DFT results

| formula | symmetry | functional | share of Rashba's pattern in the valence edge's spins in HSE06 [%] |
|---|---|---|---|
| Ga3AsTeSe2 | Cm | HSE06 with spin-orbit coupling | 36 |
| rhombohedral Bi₃InSe₆ | R3m, rhombohedral | HSE06 with spin-orbit coupling | 100 |
| wurtsalt ZnZrN₂ | - | HSE06 with spin-orbit coupling | 0.00 |
| orthorhombic AlSiCN | Pmn2₁, orthorhombic | HSE06 with spin-orbit coupling | 0.00 |